DFT results

1. tetragonal V₅Cr₄(110) in I4/mmm, No. 139, 6.1 Å thin film: r2SCAN meta-GGA E_vac − EF 4.90 eV
2. monoclinic RuNi₄Al₅(110) in C2/m, No. 12, 7.7 Å thin film: r2SCAN meta-GGA E_vac − EF 4.63 eV
3. TaSn3S4Se4 in Pm, sheet, 3 layers: HISS (remark: doubtful) E_vac − EF 5.53 eV
4. AlB2-type TiB₂(101̄1) in P6/mmm, No. 191, 10.1 Å thin film: HSE12s E_vac − EF 4.54 eV; vs experimental value: TiB2 (P6/mmm): work function 3.88 eV (thermionic constant term, thermionic emission)
5. trigonal Fe₅Si(101̄0) in P3̄m1, No. 164, 6.8 Å thin film: EV93 E_vac − EF 3.71 eV
6. orthorhombic WReSe₄ in Pmmn, No. 59, freestanding sheet, 2-layer stack: r2SCAN+D3(BJ) E_vac − EF 4.21 eV
7. cubic MgPtAs(110) in F4̄3m, No. 216, 8.6 Å thin film: vdW-DF3-opt2 E_vac − EF 4.38 eV
8. hexagonal SrPtIn(101̄0) in P6̄2m, No. 189, 13.1 Å thin film: r2SCAN meta-GGA E_vac − EF 2.52 eV